crystal & symmetry & theory & result \\
\hline
monoclinic K$_{2}$LiCuCl$_{6}$ & P2$_{1}$/c, monoclinic & r2SCAN+rVV10 & m$_{e}$* (5° from [001]) 4.0 m₀; electron effective mass m$_{e}$* along the b direction 11 m₀; m$_{e}$* (5° from a*) 42 m₀ \\
tetragonal Fr$_{2}$CaBr$_{4}$ & I4/mmm, tetragonal & r2SCAN+rVV10 & effective mass of conduction electrons within the a–b plane 0.35 m₀; electron effective mass along c 0.37 m₀ \\